Q: What does r2SCAN meta-GGA give for FeSr₂O₂F₂ (I4/mmm, tetragonal) (-1.2% axial strain in the [110] direction)?
A: The lattice parameter a is 3.980 Å, the cell parameter along the c axis is 12.92 Å, the mass per unit volume is 4.887 g/cm³, the mean NN distance is 2.267 Å, the smallest first-neighbour distance of fluorine is 2.474 Å and the longest F–neighbour distance in the first coordination sphere is 2.834 Å.